Crystal	System	Functional	Remark	Result
a-SiBCN containing 8 at.% H (Si28B24N54C8H10 cell)	reaction B-C + H2 → B-H + H-C of one molecule with one B-C bond, at one 1.55 Å bond picked as typical, with the attacked B bonded to 2 N and 1 C, and the leaving C to 2 B and 2 Si at angles of 99°, 111° and 118° to the bond, at the transition state	r2SCAN+rVV10	the glass is a bond-switching model; other bonds change too	Bader charge on B at the site of attack 2.15 e; net Bader charge on the departing C -2.32 e; Bader charge of the molecule's attacking hydrogen -0.47 e; q_Bader(transferred H) 0.07 e
amorphous sp²-bonded BN	reaction B-N + HF → B-F + H-N of one molecule with one B-N bond, at one 1.51 Å bond picked for a low product, with the attacked B bonded to 3 N, and the leaving N to 3 B at angles of 105° and 135° to the bond, before the molecule comes	r2SCAN+rVV10	the glass is a bond-switching model	Bader charge on B at the site of attack 2.28 e; net Bader charge on the departing N -2.23 e
BSG oxide with a 4:15 B-to-Si atomic ratio (simulation cell Si30B8O72)	reaction B-O + NH3 → B-NH2 + H-O of one molecule with one B-O bond, at one 1.36 Å bond picked for a low transition state, with the attacked B bonded to 3 O, and the leaving O to 1 B and 1 Si at an angle of 141° to the bond, at the transition state	r2SCAN+rVV10	the glass is a bond-switching model	Bader charge on B at the site of attack 2.40 e; net Bader charge on the departing O -1.52 e; Bader charge of the nitrogen from the molecule -1.53 e; q_Bader(transferred H) 0.58 e
borophosphosilicate glass with a 3:2:14 molar ratio of boron to phosphorus to silicon (model composition Si28B6P4O75)	reaction B-O + H2 → B-H + H-O of one molecule with one B-O bond, after reaction at one typical site with bond length 1.35 Å, attacked B bound to 3 O, leaving O bound to 1 B and 1 Si with a bond angle of 142°	r2SCAN+rVV10	the glass is a bond-switching model	Bader charge on B at the site of attack 2.24 e; net Bader charge on the departing O -1.45 e; Bader charge of the molecule's attacking hydrogen -0.62 e; q_Bader(transferred H) 0.66 e